| compound | system | method | remark | log k (base 10, k in s⁻¹) for the surface reaction from the adsorbed state at 250 °C |
|---|---|---|---|---|
| bare Ru(0001) | reaction Ru(acac)3 → Ru(acac)2* + acac* (Ru(acac)3 = tris(acetylacetonato)ruthenium) at a full inhibitor layer of acetic acid (bound by AcOH → C2H3O2* + ½ H2; 7.6 per nm²), 1.57 nm² cell, gas at 10 Pa | transition-state theory on rev-vdW-DF2//r2SCAN+rVV10 | not checked against measurements; a surface atom is drawn up, over an unknown barrier; from a constrained structure, not a true saddle; with estimated vibrations | -46.2 |